Task: estimate the PBEsol result for a free-standing 2D crystal of ordered W0.5Mo0.5S2.
Answer: lowest Γ-point phonon frequency excluding acoustic modes (imaginary reported as negative) 145.0 1/cm

Task: estimate the PBEsol result for SnSi2GeO8 (space group #5) (ε_[010] = +1.2%, uniaxial).
Answer: lowest Γ-point phonon frequency excluding acoustic modes (imaginary reported as negative) 63.73 1/cm

Task: estimate the PET-OMat-S (machine-learned potential) result for RuCuNi (space group #156).
Answer: lowest Γ-point phonon frequency excluding acoustic modes (imaginary reported as negative) 108.4 1/cm

Task: estimate the PBE result for TiSiC2 (space group #186) (ε_[0001] = +3%, uniaxial).
Answer: lowest Γ-point phonon frequency excluding acoustic modes (imaginary reported as negative) 73.75 1/cm